Simulation summary

| crystal | symmetry | functional | ΔEf [eV/atom] |
|---|---|---|---|
| TiSnSiO6 | P1, no. 1 | PBE | -2.3 |